Cu2GePd6 in C2/m, arsenic-for-germanium substitution, 1 in 4 | HSE06 hybrid DFT | near-Fermi-level density of states (DOS, window half-width ≈ 0.4 eV) 0.330 states/eV per atom
InNZr3 in Cmcm, carbon-for-nitrogen substitution, 1 in 6 | r2SCAN meta-GGA | energy of substitution 1.7 eV